the Br–Pb pair (neutral atoms, isolated) (ΔE = E_pair − ΣE_atom, lowest electronic state identified) was studied in scalar-relativistic MP2 (remark: not checked against measurements; lacks spin-orbit coupling, which matters here), where its interaction energy (1.8 Å apart) equals 6.775 eV, its interaction energy (2 Å apart) equals 0.690 eV, its interaction energy (2.2 Å apart) equals -2.045 eV and its interaction energy (2.4 Å apart) equals -3.111 eV.
Within scalar-relativistic Hartree-Fock, an isolated pair of neutral He and Y atoms (lowest electronic state found, relative to the separate atoms) (remark: not checked against measurements) is found to have an interaction energy (3.5 Å apart) of 0.078 eV.